Calculations on [Ge(C₂O₄)₂(OH)(H₂O)]⁻(aq) (octahedral, singlet, ligand bound by 4 carboxyl O; ligand, in any protonation state: oxalate) with ωB97M-V/SMD//B3LYP-D4 with no outer waters yield a highest occupied orbital eigenvalue εH of -10.416 eV, a LUMO energy (may be a diffuse state) of 0.594 eV, a solvation energy from a continuum solvent model of -289.5 kJ/mol and a total dipole moment (COM origin) of 13.55 D.

Calculations on the aqueous [Ga(C₃H₂O₄)₃]³⁻ ion (octahedral, singlet, ligand bound by 6 carboxyl O; ligand, in any protonation state: malonate) with ωB97M-V/SMD//B3LYP-D4 with no outer waters yield a highest occupied orbital eigenvalue εH of -9.764 eV, a LUMO energy (may be a diffuse state) of 0.882 eV, a solvation energy from a continuum solvent model of -1391.5 kJ/mol and a total dipole moment (COM origin) of 4.54 D.

With ωB97M-V/SMD//B3LYP-D4 with no outer waters, we obtain for the neutral complex [GeF₂(H₂O)] in water (trigonal pyramidal, spin multiplicity 1) a highest occupied orbital eigenvalue εH of -10.010 eV, a LUMO energy (may be a diffuse state) of 0.964 eV, a solvation energy from a continuum solvent model of -76.7 kJ/mol and a dipole moment μ of 6.65 D.